Computed values

With HSE06 hybrid DFT, we obtain for ordered Ga0.5Al0.5Si2As in P63mc a min[E$_{CB2}$(k) − E$_{CB1}$(k)] for k near the CBM (HSE06, up to 5 eV) of 0.00 eV and a limited conduction-band DOS effective mass from HSE06 of 1.80 m_0. With r2SCAN meta-GGA, we obtain for MgTiRuSi in F-43m a volume per atom of 14.2 A^3/atom. Calculations on HfNb$_6$Mo$_5$ in P4/mmm, No. 123 with r2SCAN meta-GGA yield a r2SCAN electron-phonon resistivity at 300 K in the lowest-resistivity direction of 16.84 μΩ cm, a ratio of the largest to the smallest principal resistivity calculated with r2SCAN of 2.28, a phonon contribution to the resistivity at 77 K (Ziman formula, r2SCAN meta-GGA) of 3.19 μΩ cm, a temperature coefficient of the phonon-limited resistivity at 300 K in r2SCAN of 0.362 % per K, a Drude relaxation time at 300 K (r2SCAN) of 6.8 fs and an unscreened plasma frequency ω$_p$ from the r²SCAN functional of 5.90 eV. Calculations on RuAsSe (010) in P$\bar{1}$, No. 2 with r2SCAN+rVV10 yield a surface energy σ of 1.49 J/m². Calculations on Ca$_2$LaIr in Pnma, No. 62 with r2SCAN meta-GGA yield an imaginary part of the interband dielectric function averaged over 800–2500 nm of 31.3, an average C$_{abs}$/V of a small sphere in water (λ = 700–1350 nm) of 7.0 μm² per μm³ and an average C$_{abs}$/V of a small sphere in water (λ = 400–700 nm) of 23.3 μm² per μm³. With r2SCAN+rVV10, we obtain for Sb2B3N3 in P321 a crystallographic density D$_x$ of 3.72 g/cm3, a signed distance to the hull of all other phases (positive above) of 56 meV atom⁻¹ and a crystal binding energy relative to isolated atoms of 5.86 eV per atom. Calculations on Mg$_4$O (01$\bar{1}$2) in R$\bar{3}$m, No. 166 with r2SCAN meta-GGA yield a work function of 3.43 eV. Calculations on Ta$_4$As$_3$ in C2/m, No. 12 with r2SCAN+rVV10 yield a theoretical energy band gap of 0.00 eV. With r2SCAN+rVV10, we obtain for magnesium hydroxybromide (0001) in P$\bar{3}$m1, No. 164 an ionisation energy of 6.97 eV. With phonons at Γ and the response to a field (r2SCAN+rVV10), we obtain for antimony telluride in Pnma, No. 62 (temperature: 600, bands: hse06, carriers: electrons, doping: 19) a static dielectric constant ε$_s$ (AMSET input) of 97.2 and an effective polar optical phonon energy of 15 meV. Calculations on W$_5$PtC$_4$ in P$\bar{6}$m2, No. 187 with r2SCAN meta-GGA yield a theoretical energy band gap of 0.00 eV. Calculations on Ga4WO6Se2 in Pm with r2SCAN with spin-orbit coupling yield a r2SCAN spin splitting at the valence band maximum of 444 meV, a conduction-band-edge spin splitting calculated with r²SCAN of 197 meV and a valence-band-edge valley splitting calculated with r²SCAN of 444 meV. With r2SCAN+rVV10, we obtain for SnI3 in R-3c a formation energy from the elements of -0.34 eV per atom. With HSE06 hybrid DFT, we obtain for As$_2$O$_2$S in P1, No. 1 a theoretical energy band gap of 3.50 eV. Calculations on Mg4Te3I2 in I-4m2 with r2SCAN+rVV10 yield an elastic shear modulus of 9 GPa and an elastic modulus (E) of 24 GPa. With r2SCAN meta-GGA, we obtain for FeSi-type osmium monosilicide in P2$_1$3, No. 198 an elastic shear modulus of 88 GPa. With r2SCAN meta-GGA, we obtain for Li2Ba6AgRe3N12 in P21/m a formation energy from the elements of -0.90 eV per atom. Calculations on CaAlNbO$_5$ in Cc, No. 9 with PBE0 yield a theoretical energy band gap of 5.79 eV. With r2SCAN meta-GGA, we obtain for Sc$_{19}$Zr$_8$N$_{26}$ in Fm$\bar{3}$m, No. 225 an elastic shear modulus of 167 GPa and an elastic modulus (E) of 401 GPa. Calculations on zirconium diiodide in P6$_3$/mmc, No. 194 (carriers: holes) with PBEsol, with HSE06's band energies yield a hole mobility along the highest-mobility axis (full matrix elements) of 3800 cm²/Vs, a μ$_h$ (basal plane) of 3800 cm²/Vs, a c-axis hole mobility (tetragonal, trigonal or hexagonal crystal) of 1900 cm²/Vs, a product of the hole mobility and the 3/2 power of the relative DOS effective mass of 2000 cm²/Vs, a momentum relaxation time τ$_m$ for holes of 850 fs and a thermopower magnitude at a hole density of 10¹⁸ cm⁻³ from the same model of 370 μV/K. With Eliashberg theory (on r2SCAN's linear response, with PBEsol's spin-orbit correction), we obtain for TiTa$_3$B$_8$ in P6/mmm, No. 191 (spin-orbit: if heavy) a T$_c$ from the isotropic Eliashberg equations using r2SCAN with any SOC correction applied of 3.2 K, an anisotropic Eliashberg T$_c$ (r2SCAN, with any spin-orbit correction) of 3.5 K, an electron-phonon coupling constant λ of 0.55, a logarithmic average phonon frequency ω$_{log}$ of 30.2 meV, an electronic heat capacity coefficient calculated with r2SCAN, after any correction for spin-orbit interaction of 11.16 mJ/(mol K²) and an intrinsic London penetration depth from r²SCAN, with any correction for spin-orbit coupling of 34 nm. With HSE06 hybrid DFT, we obtain for MgSi$_5$C$_5$ in P3m1, No. 156 a N$_v$*K* for holes (HSE06) of 6.9, a HSE06 hole effective mass along the lightest direction of 0.23 m_0, a largest principal hole effective mass (HSE06) of 3.75 m_0, a minimum vertical separation between the two highest valence bands near the VBM (HSE06) of 0.79 eV, an assured hole Fermi surface complexity factor (HSE06) of 6.9 and an assured hole DOS mass m$_{dh}$ calculated with the HSE06 hybrid functional of 2.19 m_0. With r2SCAN+rVV10, we obtain for LiScO2 in Pnma (temperature: 300, grain: 20) a r2SCAN Boltzmann-transport lattice thermal conductivity κ$_l$ along the best-conducting direction at 300 K of 6.58 W/m·K, an isotopically pure average lattice thermal conductivity at 300 K (r2SCAN, BTE) of 5.26 W/m·K, a 4ph scattering rate Γ$_{4ph}$ normalised by the total rate for heat-carrying modes at 300 K (BTE with r2SCAN force constants) of 10.1 %, a mean free path above which phonons carry half of the heat at 300 K (Boltzmann transport, r²SCAN) of 9.8 nm, a κ$_{lat}$ along the a axis at 300 K from the phonon Boltzmann equation in r2SCAN of 3.75 W/m·K and a κ$_L$ along b at 300 K (r2SCAN, phonon BTE) of 6.58 W/m·K. Calculations on BaNb$_2$O$_4$ in Pmmn, No. 59 with r2SCAN+rVV10 yield a magnetic moment of 0.00 Bohr magnetons per atom. With r2SCAN meta-GGA, we obtain for Y$_3$SnN$_4$ in Pm$\bar{3}$m, No. 221 an elastic shear modulus of 102 GPa and an elastic modulus (E) of 250 GPa. Calculations on potassium dititanate in C2/m, No. 12 (gap: HSE06, wavelength: 589, thickness: 500) with r2SCAN with independent particles and HSE06's gap, where absorption reaches 1 per μm yield a photon energy at α = 1 × 10⁴ cm⁻¹ of 5.10 eV. Calculations on Mg$_2$GaSbN$_4$ (110) in I$\bar{4}$2m, No. 121 with r2SCAN meta-GGA (remark: may be polar) yield a surface energy σ of 2.02 J/m². Calculations on InWO$_4$ in P$\bar{3}$m1, No. 164 with r2SCAN meta-GGA yield an elastic shear modulus of 17 GPa and an elastic modulus (E) of 45 GPa. Calculations on MoO(SO$_4$) in P4/n, No. 85 with r2SCAN+U yield a crystallographic density D$_x$ of 4.29 g/cm3 and a signed distance to the hull of all other phases (positive above) of 139 meV atom⁻¹. With r2SCAN meta-GGA, we obtain for BaPt$_3$O$_4$ in Pm$\bar{3}$n, No. 223 a volume per atom of 13.4 A^3/atom. With r2SCAN's bands fitted to HSE06's (with spin-orbit coupling), we obtain for wurtzite BeTe in P63mc (temperature: 300, bands: hse06, carriers: holes, doping: 19) a band-gap energy of the bands employed, from HSE06 with spin-orbit coupling (SOC) of 2.60 eV. Calculations on BaAu$_2$SiSe$_4$ in I222, No. 23 with DD-r2SCANH with spin-orbit coupling yield a theoretical energy band gap of 1.62 eV.